First-principles data

r2SCAN, of the electrons alone, at long wavelengths run on BaIn2Te4 (barium indium telluride) [#66] finished: birefringence = 0.427, refractive index n = 2.732
a photodiode's simulation (drift-diffusion, with HSE06's gap and AMSET on r2SCAN's bands) run on orpiment (As2S3) finished: photodiode f_3dB = 1.58 GHz, bandwidth-efficiency product = 1.58 GHz, saturation photocurrent per unit area = 101.2 A/cm², QE (λ = 355 nm) = 100 %
r2SCAN+rVV10 run on CaC2O2N2 [#9] finished: formation energy per atom = -1.40 eV/atom
r²SCAN run on Sr2Ag5Cd5 [Cmmm] finished: cell volume per atom = 23.2 A^3/atom